DFT results

- β-Zn2P2O7 [#12]: HSE06 calculated band gap 5.9 eV
- Sc4InN3 [#194]: r2SCAN energy of formation -1.8 eV per atom
- TlV5Se8 [#8]: r2SCAN energy of formation -0.9 eV per atom
- Sc2SiS [#63]: r2SCAN net moment 0.0 μB per atom